Calculated properties

| crystal | symmetry | system | method | remark | result |
|---|---|---|---|---|---|
| Zr segregated at the Σ7 (321)[-111] symmetric tilt grain boundary in fcc Rh | - | one solute atom per 0.81 nm² | RPBE | the same calculation in r2SCAN missed its lab check | minimum segregation energy over all sites, relative to a substitutional site in bulk Rh (negative if bound) -0.38 eV |
| α-cristobalite SiO2(101) with 4.9 single Si-OH groups per nm² | - | etch step (*O)3Si(OH) + HF(g) + HF(g) → (*O)3SiF + HF(g) + H2O(g) (HF replacing OH, with a second HF as the proton's relay), 1.63 nm² cell | transition-state theory on r²SCAN+rVV10 | this method missed its lab check on barriers; the products lie above the transition state | log10 k (k in s⁻¹) at 25 °C, starting from the adsorbed state -3.1; log10 k (k in s⁻¹) at 250 °C, starting from the adsorbed state 3.2; log10 k (k in s⁻¹) at 600 °C, starting from the adsorbed state 6.5 |
| one S atom on free-standing monolayer h-BN with a four-atom hole (one N and its three neighbours) whose 6 rim atoms are replaced by O | - | - | HSE06-D3(BJ) on r²SCAN+rVV10 geometries | barely checked against measurements | atomic binding energy at the strongest binding site (free-atom reference, exothermic positive) 0.21 eV; deepest-site energy referenced to an adatom on the defect-free sheet 0.57 eV |
| hydroxylated m-HfO2(-111) with terminal and bridging OH coverages of 2.3 and 2.3 nm⁻² | - | Al atom (bonded to 3 N, and to O of the surface) of intact adsorbed Al(NMe2)3, coverage 0.76 per nm² | r²SCAN ΔSCF on r²SCAN+rVV10 geometries | not checked against measurements | core-level Al 2p3/2 binding-energy shift (relative to Al bonded to 3 N in gaseous Al(NMe2)3) -0.34 eV; initial-state part of the Al 2p3/2 shift (relative to Al bonded to 3 N in gaseous Al(NMe2)3) 0.71 eV; final-state (screening) part of the Al 2p3/2 shift (relative to Al bonded to 3 N in gaseous Al(NMe2)3) -1.05 eV |
| HfC | Fm-3m | F at an interstitial site, most stable site, F takes a site of C and pushes that atom out, F next to 6 Hf and 1 C, host C displaced off the lattice sites, F taken from HF with release of H2 | PBEsol on rescaled r²SCAN geometries | not checked against measurements | energy of solution ΔE_sol (ZPE not included) 3.11 eV; ZPE-corrected solution energy (ZPE from r2SCAN) 3.05 eV |
| HfN | Fm-3m | La incorporated on the Hf sublattice | PBEsol on r²SCAN geometries | not checked against measurements | solution energy of La relative to bulk La and bulk Hf 2.15 eV |
| single Co adatom on the Al(111) surface whose outermost layer is one-quarter Ta | - | - | r²SCAN+rVV10 | this method missed its lab check on metal adatoms; functionals disagree on its spin; the added element's arrangement is assumed; one such structure, met by chance | atomic adsorption energy with respect to the isolated atom, once incorporated into or reconstructing the surface -4.433 eV |
| MgO | - | complex formed by Sc incorporated on the Mg sublattice and B incorporated on the Mg sublattice, charge +1, spin 1/2, about Cs symmetry, nucleus: Sc with 6 O at 2.04 to 2.19 Å, part of the defect, 3.45 Å from the atom with the most spin | HSE06 | transition-metal guests' couplings missed their lab check | Fermi contact hyperfine coupling of ⁴⁵Sc -1.19 MHz; b(⁴⁵Sc) (where A∥ = a + 2b) 0.46 MHz |
| GaN | - | complex formed by Mn incorporated on the Ga sublattice and F incorporated on the N sublattice, charge +1, spin 5/2, about Cs symmetry, nucleus: F with 3 Ga at 2.14 to 2.22 Å and 1 Mn at 2.29 Å, part of the defect, 2.29 Å from the atom with the most spin | DD-PBE0 on HSE06 geometries | - | ¹⁹F isotropic hfc constant 58.3 MHz; ¹⁹F axial hyperfine parameter (A∥ − a_iso)/2 8.63 MHz; Voronoi spin population of the atom 0.063 electrons |
| α-TeO2 | P41212 | vanadium incorporated on the Te sublattice | r²SCAN | - | dNN(V–O) at q = +1 1.66 Å; off-centre displacement of the V atom at charge +1 0.32 Å; dNN(V–O) at q = 0 1.74 Å; off-centre displacement of the V atom at charge 0 0.38 Å; dNN(V–O) at q = -2 1.77 Å; off-centre displacement of the V atom at charge -2 0.19 Å |
| exchange reaction Sc(C2H5)Br2(g) + Zn(C2H5)2(g) → Sc(C2H5)2Br(g) + Zn(C2H5)Br(g) | - | - | PBE0-D3(BJ)//ωB97X-D3(BJ) | not checked against measurements | ΔH_rxn at 298 K 47.5 kJ/mol |
| InP | - | complex formed by P on the In site and Be incorporated on the In sublattice, charge +1, Cs symmetry, local vibrational mode: the 7th highest of 14 found about its light atoms, mostly of atoms other than the defect's Be and P, in a phonon gap | r²SCAN | its lab check passed, but had no case like this; further local modes may be missing; the cell may be too small | harmonic wavenumber 264 cm-1 |
| Si3N4 (amorphous, surface NH2: 4.3 nm⁻², surface NH: 4.3 nm⁻²) | - | etch step (*N)2SiF2 + HF(g) → (*N)SiF3 + *NH (HF breaking the Si-N back bond, with a neighbouring group of the surface as the proton's relay; once the site has reacted with 1 HF), at the Si that starts bonded to F at 1.59, F at 1.61, N at 1.73 and N at 1.75 Å, whose 1.73 Å bond breaks, 1.16 nm² cell | HSE06-D3(BJ)//r²SCAN+rVV10 | r2SCAN+rVV10 missed its lab check on barriers; a proton is already shared or passed in the adsorbed state; its edge-sharing tetrahedra may be unusually reactive; one patch of a glass that a learned potential made; one site of one small amorphous model; the surface is metastable, as it has a lower form | Ea (from the adsorbed state) 2.05 eV |
| bare Ir(111) | - | band of the antisymmetric Ti-N stretch of N bonded to two C, Ir and Ti (mixed with the skeletal bend at N bonded to two C, Ir and Ti; one mode per cell) at the reacting site after the step Ti(NMe2)4 → Ti(NMe2)3* + NMe2*, 1.0 nm² cell | rev-vdW-DF2 | such values missed their lab check in r2SCAN+rVV10; the product may have lower forms | harmonic wavenumber 540 cm-1 |
| gaseous Ti(NH2)2(NMe2) | - | name: diamido(dimethylamido)titanium | binary-encounter-Bethe (BEB) theory on G0W0 levels//ωB97X-D3(BJ) | not checked against measurements | k_ion (Maxwellian electrons, kBT = 2 eV) 1e-15 m³/s; k_ion (Maxwellian electrons, kBT = 3 eV) 6.1e-15 m³/s; k_ion (Maxwellian electrons, kBT = 5 eV) 3.2e-14 m³/s; k_ion (Maxwellian electrons, kBT = 10 eV) 1.4e-13 m³/s |
| H interstitial near the interface between h-BN and monolayer WSe2 | - | 0.5 Å into the monolayer WSe2 from interface 2, bonded to 1 N at charge +1, bonded to 1 B at charge -1 | HSE06+D3(BJ) | one site in one model | net magnetic moment (spin only) in charge state +1 0.00 μB; nearest-neighbour distance of the H atom (H–N), q = +1 1.061 Å; net atomic charge on the H atom from IAO population analysis, charge state +1 0.32 e |
| diffusion of the interstitial C along the coincidence interface of C54 TiSi2(001) with bcc Ta(110) | - | matched at 6:15 surface cells, rotated by 10.7°, Ta strained by 1.6% and 0.2%, with a the shortest axis and c the longest | r²SCAN | this method missed its lab check; an idealized interface; the defect probably lies lower away from the interface | energy barrier to migration along [110] 1.82 eV; Ea for in-plane migration perpendicular to [110] 1.82 eV; minimum migration barrier over directions, relative to the bulk value 0.84 eV; migration barrier in the easiest direction minus the bulk's, plus the segregation energy -2.36 eV |
| gas-phase ligand exchange Sc(Me-amd)Cp2 + SiH2Cl2 → ScCp2Cl + SiH2ClN(C(CH3)(NCH3))(CH3) | - | Me-amd: N,N'-dimethylacetamidinate | ωB97X-D3(BJ) | - | S(TS) − ΣS(isolated starting reactants) at 298 K and 1 bar for step 1 of 2 on the singlet path -242.0 J/(mol K); zero-point correction to the barrier measured from the separated reactants for step 1 of 2 on the singlet pathway 17.2 kJ/mol |
| InGaZnO4 (amorphous, 6.9 surface OH per nm²) | - | N atom (in C7H11NZr; bonded to 2 C and Zr, and to Ga of the surface) of the adsorbed product of the step O-H* + O-Zr(C5H5)(NMe2)2* → (O)2Zr(C5H5)(NMe2)* + HNMe2 (earlier: ZrCp(NMe2)3 binds at O-H and loses NMe2 as HNMe2), coverage 0.86 per nm² | HSE06 ΔSCF on r²SCAN+rVV10 geometries | its lab check passed, but had no case like this; one small patch, and a learned potential made the glass; the surface is metastable, as it has a lower form; the product may have lower forms | N 1s BE (vs. E_vac of the adsorbate-free surface, one-point calibration to experiment) 404.12 eV |
| zircon-type HfSiO4 | - | complex formed by Si on the Hf site and F incorporated on the O sublattice, in its lowest form at each charge | DD-r²SCAN | not checked against measurements | relaxation volume of the defect with charge +1, electron chemical potential at the VBM -6.5 Å^3; charge-state +1 relaxation volume, Fermi level pinned to the conduction band edge -2.6 Å^3; gradient of formation energy against tensile biaxial strain, (001) plane, charge +1, p-type limit (EF at VBM) 326 meV/%; lowest slope of formation energy vs. tensile strain among defect orientations, uniaxial stress along [100], charge +1, Fermi level at the valence band maximum 71 meV/%; upper limit over orientations of the formation energy vs. tensile strain slope, uniaxial stress along [100], charge +1, Fermi energy at the valence band edge 238 meV/% |
| amorphous In-Ga-Zn oxide (In:Ga:Zn = 1:3:6) | - | O atom (bonded to 4 Zn; 2.82 Å from the defect) at interstitial H (charge -1; as a hydroxyl; nearest metals Zn at 2.4 Å, Ga at 2.4 Å, Ga at 2.6 Å, Ga at 2.8 Å and Zn at 3.1 Å) | r²SCAN | such values missed their lab check; a learned potential made the glass; metals trap two of the electrons, and in HSE06 such forms are almost never as stable as charge +1 | ¹⁷O QCC (C_Q) -1.87 MHz; asymmetry parameter η of the electric field gradient tensor 0.67 |
| three-Ga-backed N dangling-bond trap near the Al2SiO5-on-GaN(0001) interface | - | 1.1 Å into the GaN from interface 2, the N face, (000-1), of GaN against Al2SiO5, total charge 0, reaction: N-H + H′2 → N-H′ + HH′ | HISS | one path at one site in one model; not checked against measurements | ΔE‡ (forward) 1.66 eV; barrier height for the reverse reaction 1.66 eV; reaction energy 0.00 eV |
| a-In–Ga–Zn–O with cation ratio In:Ga:Zn = 3:1:1 | - | O atom (bonded to 2 In, 1 Ga and 1 Zn; 3.30 Å from the defect) at interstitial H (charge -1; as H on metal; nearest metals In at 1.8 Å, In at 2.2 Å, In at 2.8 Å, Ga at 3.6 Å and In at 3.6 Å) | LAK on r²SCAN geometries | such values missed their lab check; a learned potential made the glass; the structure isn't a minimum in HSE06; usually not the lowest form at this charge; includes a lasting rearrangement of the glass | ¹⁷O QCC (C_Q) 2.10 MHz |
| tellurobismuthite (Bi2Te3) | - | La incorporated on the Bi sublattice | HSE06 | this method missed its lab check | single stable charge state of the dopant 0.00 e |
| GaAs | - | Os incorporated on the Ga sublattice, net spin 0 μB at charge +1 and 1 μB at charge 0 | DD-r²SCAN | from an extrapolated curve; such barriers missed their lab check, and real ones can be far lower | electron capture barrier Eb (classical, CCD, initial charge state q = +1) 0.33 eV |
| gaseous Co(SiH3)(CO)3 | - | name: tricarbonyl(silyl)cobalt | PBE0-D3(BJ)//ωB97X-D3(BJ) | not checked against measurements; the double hybrid and the other functionals disagree | adiabatic IE with rearrangement upon ionization 7.35 eV; adiabatic electron affinity including structural rearrangement of the anion 2.23 eV; vertical detachment energy (VDE) of the structurally rearranged anion 2.88 eV |
| hydroxylated monoclinic ZrO2(-111) with 2.3 terminal OH, 2.3 bridging OH and 2.3 H2O per nm² | - | etch step HCl(g) → Cl (on 1 Zr) + H (on 1 O) (HCl splitting its H-Cl bond, starting over Zr and O), 1.33 nm² cell | rev-vdW-DF2//r²SCAN+rVV10 | not checked against measurements | pre-reaction adsorption energy (negative = favorable) -0.33 eV; ΔE_rxn from isolated reactants to product -1.32 eV; energy of the same dissociation from the separated reactants to its lowest product found, which may be bonded otherwise than in the equation -1.38 eV |
| an extra Ir atom in amorphous La2O3 | - | charge +3, Fermi level at mid-gap, mean over cells' lowest sites | r²SCAN | not checked against measurements; a learned potential made the glass; the glass settled further in some cells | E_sol vs. bulk Ir 2.18 eV; insertion energy relative to an isolated Ir atom -4.92 eV |
| breaking of the Si–H bond in SiH2(OH)-H by aqueous OH⁻ | - | 3 further explicit waters, etchant at 1 mol/L, associative path | PBE0-D3(BJ)/SMD//B3LYP-D4 | this method missed its lab check; the change with temperature is unreliable | base-10 logarithm of the per-bond Eyring rate in s⁻¹ at 80 °C and an etchant concentration of 1 mol L⁻¹ 4.4 |
| gaseous CHF2CHF | - | name: 1,2,2-trifluoroethyl radical | binary-encounter-Bethe (BEB) theory on G0W0 levels//ωB97X-D3(BJ) | this method missed its lab check | peak value of the total electron ionisation cross-section Q_ion 7.58 Å² |
| bixbyite In2O3 | - | Se incorporated on the O sublattice, net spin 1 μB at charge +3 and 0 μB at charge +2, in a metastable form at charge +3 | r²SCAN + one-dimensional multiphonon theory with HSE06 coupling | it has rearranged away from the named sites; one charge is never the lowest (negative U); one charge would lose its carrier to a band; other routes probably dominate; such values missed their lab check badly, and real capture can be far faster | electron capture cross-section σn at 300 K via direct multiphonon emission, defect charge q = +3 before capture 6.7e-23 cm² |
| RuSi | Pm-3m | Rh dissolved, rich limits set by the pure elements or spontaneous vacancies, ignoring other compounds | RPBE on r²SCAN geometries | not checked against measurements | activation energy for interstitial diffusion at equilibrium under Ru-rich conditions, referenced to the most stable site 7.39 eV; activation energy for interstitial diffusion at equilibrium under Si-rich conditions, referenced to the most stable site 7.86 eV |